First-principles data

Crystal, Space group, Functional, Average of the 6 shortest interatomic distances from the Lu site [Å]
Lu₆As₃Sb₂Bi, "C2/m, monoclinic", DFT-r2SCAN, 2.953